Computed values

TiN(100) (bare) versus OH-terminated a-SiO2 at 4.1 per nm², initial uptake of (1-ethyl-1,4-cyclohexadiene)(ethylbenzene)ruthenium after the inhibitor butanethiol (100 Pa; a full layer wherever it stays), partial pressure of the precursor: 10 Pa
functional: transition-state theory on r²SCAN+rVV10 (no better than guessing on published processes)
remark: this method missed its lab check on sticking probabilities; first steps on ideal surfaces, not a film's selectivity; one patch of a glass that a learned potential made; the limits are for a further step that takes 1 s or no time; the reference surface relaxed to a lower form; the slab has a lower form; this approach missed its lab check on selectivity; uptake on SiO2 is rough; uptake on TiN(100) may be too low
lower bound of log10 of the TiN(100)-to-SiO2 uptake-rate ratio at 150 °C: -76.7
lower bound of log10 of the TiN(100)-to-SiO2 uptake-rate ratio at 250 °C: -62.9
lower bound of log10 of the TiN(100)-to-SiO2 uptake-rate ratio at 350 °C: -52.9
upper bound on log10(r_TiN(100)/r_SiO2) at 150 °C: -72.4
upper bound on log10(r_TiN(100)/r_SiO2) at 250 °C: -55.7
upper bound on log10(r_TiN(100)/r_SiO2) at 350 °C: -45.3